[hybrid DFT (HSE06)] Al5InP2As4 [P3m1], +1% uniaxial strain along [1-100]: V/N = 23.0 Å3/atom
[hybrid DFT (HSE06)] GeV2C2Sn [I-4m2, tetragonal]: electronic density of states near the Fermi level (within about 0.2 eV) = 0.260 states/eV per atom, spin polarisation of the electronic states near the Fermi level = 60.84 %, largest local magnetic moment (spin contribution) = 1.593 Bohr magnetons